We ran LAK on r2SCAN geometries on an O atom (bonded to 1 Ga and 2 Zn; 3.08 Å from the defect) at an O vacancy holding two H (charge 0; as two H on metals; the missing O was bonded to 1 In, 1 Ga and 1 Zn; nearest metals Zn at 2.6 Å, In at 2.6 Å, Ga at 2.7 Å, Zn at 2.9 Å and Zn at 3.2 Å) in amorphous InGaZnO4 of low density (5.53 g/cm³) (remark: such values missed their lab check; a learned potential made the glass) and found that its ¹⁷O quadrupolar coupling constant C_Q is 4.05 MHz.